{"formula": "tetragonal CsAcW2O7", "sg": "P4/mmm, #123", "xc": "HSE06", "calculated band gap [eV]": 1.60}
{"formula": "orthorhombic La3IrS2", "sg": "Immm, #71", "xc": "HSE06", "calculated band gap [eV]": 0.00}
{"formula": "Ti3SBr7", "sg": "P3m1", "xc": "HSE06", "calculated band gap [eV]": 2.00}
{"formula": "C10H16N2O9S3", "sg": "P-1", "xc": "HSE06", "calculated band gap [eV]": 5.27}
{"formula": "rhombohedral Y8CTe4S3", "sg": "R-3m, #166", "xc": "r2SCAN", "calculated band gap [eV]": 0.00}
{"formula": "monoclinic Fr2Pt3O8", "sg": "C2/m, #12", "xc": "HSE06", "calculated band gap [eV]": 0.00}
{"formula": "monoclinic Fe2InI8", "sg": "Cm, #8", "xc": "HSE06", "calculated band gap [eV]": 1.42}
{"formula": "NiPt12O16", "sg": "P-1", "xc": "HSE06", "calculated band gap [eV]": 0.00}
{"formula": "hexagonal MgNi3Ga2", "sg": "P63/mmc, #194", "xc": "r2SCAN", "calculated band gap [eV]": 0.00}
{"formula": "monoclinic Sr3Al2P4", "sg": "C2/c, #15", "xc": "HSE06", "calculated band gap [eV]": 1.97}
{"formula": "triclinic VP2S6", "sg": "P1, #1", "xc": "HSE06", "calculated band gap [eV]": 1.24}
{"formula": "Re2OBr8", "sg": "P-1", "xc": "HSE06", "calculated band gap [eV]": 0.75}
{"formula": "monoclinic Ca4Pd2Ga3", "sg": "C2/m, #12", "xc": "r2SCAN", "calculated band gap [eV]": 0.00}
{"formula": "trigonal Er2O2(CN2)", "sg": "P-3m1, #164", "xc": "r2SCAN", "remark": "4f levels left out", "calculated band gap [eV]": 4.40}
{"formula": "La2Rh2Sn3", "sg": "C2/m", "xc": "r2SCAN", "calculated band gap [eV]": 0.00}
{"formula": "tetragonal W2CuAl5", "sg": "P4/mmm, #123", "xc": "r2SCAN", "calculated band gap [eV]": 0.00}
{"formula": "triclinic C14H13BrN2O2S", "sg": "P-1, #2", "xc": "HSE06", "calculated band gap [eV]": 3.71}
{"formula": "TlCrPa2O8", "sg": "Cmmm", "xc": "HSE06", "calculated band gap [eV]": 3.01}
{"formula": "rhombohedral SrBi2TiO6", "sg": "R3, #146", "xc": "r2SCAN", "calculated band gap [eV]": 3.23}
{"formula": "triclinic C6H15NO2", "sg": "P-1, #2", "xc": "HSE06", "calculated band gap [eV]": 6.78}
{"formula": "RbTl2CuCl5", "sg": "I4/mcm", "xc": "HSE06", "calculated band gap [eV]": 0.05}
{"formula": "Ni5InAs", "sg": "P4/mmm", "xc": "HSE06", "calculated band gap [eV]": 0.00}
{"formula": "monoclinic NaCaTiTaO6", "sg": "Pc, #7", "xc": "HSE06", "calculated band gap [eV]": 4.09}
{"formula": "monoclinic Ra2CaPuO6", "sg": "C2/m, #12", "xc": "HSE06", "calculated band gap [eV]": 2.69}
{"formula": "tetragonal Ba2MgSi2O7", "experiment": "Ba2MgSi2O7 (phase not stated): band gap 7.44 eV (approximate, host of Eu-doped phosphor, photoluminescence excitation)", "xc": "GW (G₀W₀@r2SCAN)", "calculated band gap [eV]": 7.51}
{"formula": "Eu2Ru2O7", "sg": "Fd-3m", "xc": "HSE06", "calculated band gap [eV]": 1.38}
{"formula": "orthorhombic MgSe2O5", "sg": "Pbcn, #60", "xc": "HSE06", "calculated band gap [eV]": 4.40}
{"formula": "orthorhombic HfP2S7", "sg": "Fddd, #70", "xc": "HSE06", "calculated band gap [eV]": 2.68}
{"formula": "tetragonal Li2BaBr4", "sg": "I-42d, #122", "xc": "HSE06", "calculated band gap [eV]": 5.77}
{"formula": "tetragonal VAgGa", "sg": "P4/nmm, #129", "xc": "r2SCAN", "calculated band gap [eV]": 0.00}
{"formula": "orthorhombic Ca4CuAuN2", "sg": "Amm2, #38", "xc": "HSE06", "calculated band gap [eV]": 0.00}
{"formula": "orthorhombic Ba2Zn5Ge3", "sg": "Ibam, #72", "xc": "r2SCAN", "calculated band gap [eV]": 0.00}